Computed values

crystal & space group & system & method & result \\
\hline
tetragonal La$_2$Rh$_4$FeSb$_3$ & P$\bar{4}$m2, #115 & - & revTPSS & magnetic moment 0.30 μ_B/atom \\
orthorhombic TaS$_2$ & Fmm2, #42 & lattice parameters set to CrS$_2$ values & PBEsol & density of states N(E) averaged over approximately E$_F$ ± 0.2 eV 0.857 states/eV per atom; mean Fermi speed 2.531 10⁵ m/s \\